Simulation summary

DFT-r2SCAN run on Zn6AuFe [P4/mmm] finished: N(E_F) = 0.37 per eV per atom
DFT-r2SCAN run on KC2O2N5 [P-1] finished: m_n* at 19° to the bc-plane normal = 12 m0, b-axis electron effective mass = 22 m0
DFT-r2SCAN run on Rh6B2P [C2/m] finished: elastic constant C44 = 94.5 GPa, elastic constant C55 = 131 GPa, elastic constant C66 = 116 GPa, elastic constant C15 = 53.9 GPa, elastic constant C25 = -39.2 GPa, elastic constant C35 = -2.7 GPa
r²SCAN+rVV10 run on Ce3Li4Se8 [R-3m] finished: computed direct band gap = 0.96 eV
DFT-r2SCAN run on BiPd2La [P63/mmc] finished: ⟨q_Bader⟩(La) = 1.59 e, ⟨q_Bader⟩(Pd) = -0.70 e, ⟨q_Bader⟩(Bi) = -0.20 e
r²SCAN shifted to the HSE06 gap run on Na2MnIr2S6 [C2/m] finished: principal refractive index at 589 nm (axis nearly normal to the ab plane) = 2.60, refractive index along the b axis at 589 nm = 3.84, refractive index n at 6° from [100] (λ = 589 nm) = 3.84
DFT-r2SCAN run on Au4MgCa2Sr [R-3m] finished: unscreened intraband plasma energy = 4.27 eV, minimum Drude plasma frequency over polarization directions = 3.96 eV, lowest plasmon energy ħω_pl = 11.19 eV, −ε′/ε″ (633 nm) = 0.82, solar absorptance α_s (opaque) = 32 %, luminous transmittance of a 10 nm thick film = 41 %
DFT-r2SCAN run on InZn5Zr6 [Immm] finished: ρλ along the worst axis = 34.3 ×10⁻¹⁶ Ω m²
DFT-r2SCAN run on OsSm3O7 [Cmcm] finished: ⟨q_Bader⟩(Sm) = 2.21 e, ⟨q_Bader⟩(Os) = 2.35 e, ⟨q_Bader⟩(O) = -1.28 e
DFT-r2SCAN run on SnCa2Ba [Cmcm] finished: mean Ba Bader volume = 38.5 Å³, mean Ca Bader volume = 22.1 Å³, mean Sn Bader volume = 65.4 Å³
r²SCAN+rVV10 run on C14H12CuN4O4 [P21/c] finished: formation energy from the elements = -0.22 eV atom⁻¹
DFT-r2SCAN run on NpLu6O12 [R-3] finished: abs(m_spin) on Np (SOC) = 0.94 μB, total spin magnetic moment with spin-orbit coupling = 0.94 μB per formula unit
DFT-r2SCAN run on Ru2YSb2 [I4/mmm] finished: formation energy from the elements = -0.47 eV atom⁻¹
r²SCAN+rVV10 run on SbH2Cl6 [C2/c] finished: abs(m_spin) on Sb (SOC) = 0.17 μB
r²SCAN+rVV10 run on InAg2SiTe4 [Fmm2] finished: ⟨q_Bader⟩(Ag) = 0.14 e, ⟨q_Bader⟩(In) = 0.68 e, ⟨q_Bader⟩(Si) = 0.80 e, ⟨q_Bader⟩(Te) = -0.44 e
r²SCAN+rVV10 run on PbSb2Te4 [R-3m] finished: dE_g/dP = -136 meV/GPa, computed V(dE_g/dV) = 4.28 eV, computed V(∂E_g^dir/∂V) = 4.28 eV, incompressibility K = 31.6 GPa